Computed values

| Crystal | Symmetry | Case | Theory | Remark | Result |
|---|---|---|---|---|---|
| monoclinic Au₅Ag₂Cu | C2/m | neutral missing Cu atom (v(Cu)), 32-atom host supercell | HISS | - | density of states within about 0.4 eV of the Fermi level 0.226 states/eV per atom |
| monoclinic InRhCu₁₀ | Cm | - | DFT-LDA | - | density of states within about 0.4 eV of the Fermi level 0.361 states/eV per atom |
| orthorhombic ordered ScAs₀.₂₅Sb₀.₇₅ | Cmmm | Sn atom occupying a Sb lattice site (Sn(Sb)) (site 2 of 2), 1 in every 12 substituted | r²SCAN | - | density of states within about 0.4 eV of the Fermi level 0.194 states/eV per atom |
| monoclinic Zr₂Ti₃RuN₆ | C2/m | C atom occupying a N lattice site (C(N)) (site 1 of 2), x_C = 16.7% | GGA-PBEsol | - | density of states within about 0.4 eV of the Fermi level 0.571 states/eV per atom |
| orthorhombic Y₄Ni₃PdAs₄ | Pmm2 | - | GGA-PBEsol | - | density of states within about 0.4 eV of the Fermi level 0.420 states/eV per atom |
| hexagonal BaPtBi | P6̄m2 | K atom occupying a Ba lattice site (K(Ba)), 1 in every 8 substituted | HSE | - | density of states within about 0.4 eV of the Fermi level 0.526 states/eV per atom |
| FeB4 | Pnnm | - | TPSS | - | density of states within about 0.4 eV of the Fermi level 0.350 states/eV per atom |
| Ti4Si2CN | P-3m1 | Ga substituting for Si, 1 in 8 | r²SCAN+D3(BJ) | - | density of states within about 0.4 eV of the Fermi level 0.389 states/eV per atom |
| monoclinic Ti₄CoPt₃Si₄ | Pm | - | optB88-vdW | - | density of states within about 0.4 eV of the Fermi level 0.601 states/eV per atom |
| ZrTiSe4 | P2/m | Sb substituting for Se (next to 2 Ti and 1 Zr), 1 in 16 | r²SCAN+SOC | - | density of states within about 0.4 eV of the Fermi level 0.261 states/eV per atom |
| orthorhombic SrCu₂O₃ | Cmmm | N atom occupying an O lattice site (N(O)) (3-fold site), 1 in every 18 substituted | HSE | - | density of states within about 0.4 eV of the Fermi level 0.224 states/eV per atom |
| monoclinic V₃NiO₈ | C2 | - | GGA-PBEsol | - | density of states within about 0.4 eV of the Fermi level 0.336 states/eV per atom; spin polarisation near the Fermi level -76.79 %; largest spin moment on one atom 1.137 μB |
| tetragonal CrFe₂Ni₉ | P4/mmm | neutral missing Ni atom (v(Ni)) (site 3 of 4), 48-atom host supercell | TM | - | density of states within about 0.4 eV of the Fermi level 0.886 states/eV per atom; spin polarisation near the Fermi level -14.84 %; net spin moment of the cell 50.99 μB; largest spin moment on one atom 3.006 μB |
| tetragonal Ca₂Ru₂O₇ | I4₁/amd | Se atom occupying an O lattice site (Se(O)) (next to 4 Ca), 1 in every 28 substituted | HSE | - | density of states within about 0.4 eV of the Fermi level 0.332 states/eV per atom |
| tetragonal triiron aluminide (Fe₃Al) | P4/mmm | Ru atom occupying a Fe lattice site (Ru(Fe)) (next to 2 Al and 12 Fe), 1 in every 24 substituted | r²SCAN | - | density of states within about 0.4 eV of the Fermi level 0.532 states/eV per atom; spin polarisation near the Fermi level -32.33 %; net spin moment of the cell 58.51 μB; largest spin moment on one atom 2.777 μB |
| triclinic ordered Sn₀.₅Ge₀.₄₃₇₅Si₀.₀₆₂₅ | P1 | Pb atom occupying a Sn lattice site (Pb(Sn)) (site 3 of 8), 1 in every 16 substituted | r²SCAN | - | density of states within about 0.4 eV of the Fermi level 0.103 states/eV per atom |
| hexagonal Y₅Sn₃ | P6₃/mcm | As atom occupying a Sn lattice site (As(Sn)), 1 in every 12 substituted | DFT-LDA | - | density of states within about 0.4 eV of the Fermi level 0.725 states/eV per atom |
| trigonal ZrNi₈Zn₃ | P3m1 | neutral Zr-on-Ni antisite (Zr(Ni)) (site 2 of 4), 36-atom host supercell | TASK | - | density of states within about 0.4 eV of the Fermi level 0.787 states/eV per atom |
| MgRuIrSn | F-43m | neutral Ru vacancy, 32-atom cell | vdW-DF-cx | - | density of states within about 0.4 eV of the Fermi level 0.522 states/eV per atom |
| orthorhombic Pd₂Au₅Zn | Pbam | Li atom occupying an Au lattice site (Li(Au)) (site 2 of 3), x_Li = 5% | WC | - | density of states within about 0.4 eV of the Fermi level 0.272 states/eV per atom |
| monoclinic Au₇AgIn₂Sn₂ | C2/m | Al atom occupying a Sn lattice site (Al(Sn)), 1 in every 4 substituted | HSE12 | doubtful | density of states within about 0.4 eV of the Fermi level 0.303 states/eV per atom |
| trigonal La₃AgAl₃Ge₂ | P31m | neutral Al self-interstitial (Alᵢ), 27-atom host supercell | GGA-PBEsol | - | density of states within about 0.4 eV of the Fermi level 0.489 states/eV per atom |
| orthorhombic Th₂Al₂C₃ | Pnnm | La atom occupying a Th lattice site (La(Th)), 1 in every 8 substituted | AM05 | - | density of states within about 0.4 eV of the Fermi level 0.247 states/eV per atom |
| tetragonal Y₄ScAs₅ | I4/m | Hf atom occupying a Sc lattice site (Hf(Sc)), 1 in every 4 substituted | DFT-LDA | - | density of states within about 0.4 eV of the Fermi level 0.142 states/eV per atom |
| Cu2Si | P4/nmm | - | SCAN+rVV10 | - | density of states within about 0.4 eV of the Fermi level 0.306 states/eV per atom |
| HfIr3B4 | P63/m | - | DFT-LDA | - | density of states within about 0.4 eV of the Fermi level 0.259 states/eV per atom |
| ZrCu7Al5 | Cm | Cd substituting for Al (next to 5 Al, 8 Cu and 1 Zr), 1 in 10 | GGA-PBEsol | - | density of states within about 0.4 eV of the Fermi level 0.315 states/eV per atom |
| trigonal Zr₂O | P3̄m1 | - | HSE | - | density of states within about 0.4 eV of the Fermi level 0.240 states/eV per atom |
| ZrZn3 | Pm-3m | - | HSE | - | density of states within about 0.4 eV of the Fermi level 0.532 states/eV per atom |
| monoclinic Sc₄Pd₂AgIn | C2/m | - | GGA-PBEsol | - | density of states within about 0.4 eV of the Fermi level 0.812 states/eV per atom |
| rhombohedral Mn₂Co₄AlGe | R3̄m | Cd atom occupying a Mn lattice site (Cd(Mn)), 1 in every 8 substituted | r²SCAN+rVV10 | - | density of states within about 0.4 eV of the Fermi level 0.512 states/eV per atom; spin polarisation near the Fermi level 13.26 %; net spin moment of the cell 36.7 μB; largest spin moment on one atom 3.208 μB |
| trigonal Zr₃RuAl₃Ge₂ | P31m | Si atom occupying a Ge lattice site (Si(Ge)), 1 in every 6 substituted | BEEF-vdW | - | density of states within about 0.4 eV of the Fermi level 0.551 states/eV per atom |